transition-state theory on HSE06-D3(BJ)//r2SCAN+rVV10 gives MoCl5 adsorbed on a full inhibitor layer of methanesulfonic acid (bound by MeSO3H + OH* → CH3SO3* + H2O; 3.6 per nm²) on amorphous Al2O3 with 7.2×10¹⁴ OH/cm² (slab cell with a surface area of 1.11 nm²) (remark: not checked against measurements; one patch of a glass that a learned potential made; the slab has a lower form; with estimated vibrations) an Arrhenius activation energy for molecular desorption (400 °C) of 1.13 eV, a base-10 logarithm of the rate constant for desorption of the intact molecule in s⁻¹ at 250 °C of 8.6, a base-10 logarithm of the rate constant for desorption of the intact molecule in s⁻¹ at 400 °C of 11.0 and a base-10 logarithm of the rate constant for desorption of the intact molecule in s⁻¹ at 550 °C of 12.5. r2SCAN-D4/SMD//B3LYP-D4 gives HF attack on a Ge(SiH3)2F-SiH3 cluster representing SiGe with Ge–Si bond rupture in aqueous medium (3 extra explicit H2O, [etchant] = 1 M, associative pathway) (remark: this method missed its lab check; the change with temperature is unreliable; ωB97M-V's barriers for Ge and SiGe are far above those from measured etch rates) a common logarithm of the transition-state theory (TST) rate per bond per second in 1 molar etchant at 80 °C of -11.0. a collision-limit estimate on CCSD(T)//PBE0-D3(BJ) gives the gas-phase reaction AlHEt2 → AlEt2 + H (remark: not checked against measurements) a log10 of the upper-bound first-order rate constant (s⁻¹) in the high-pressure limit at 200 °C of -23.0, a log10 of the upper-bound first-order rate constant (s⁻¹) in the high-pressure limit at 300 °C of -16.1 and a log10 of the upper-bound first-order rate constant (s⁻¹) in the high-pressure limit at 400 °C of -11.3. HSE06 on r2SCAN geometries predicts that an O atom (bonded to 2 Ga and 2 Zn; 3.98 Å from the defect) at interstitial H (charge -1; as a hydroxyl; nearest metals Ga at 2.3 Å, Ga at 2.5 Å, In at 2.7 Å, In at 2.9 Å and Ga at 2.9 Å) in amorphous InGaZnO4 (cooled at 3 K/ps) (remark: such values missed their lab check; a learned potential made the glass; it may ionize in a larger cell; metals trap two of the electrons, and in HSE06 such forms are almost never as stable as charge +1; includes a lasting rearrangement of the glass) has a C_Q(¹⁷O) of 3.53 MHz.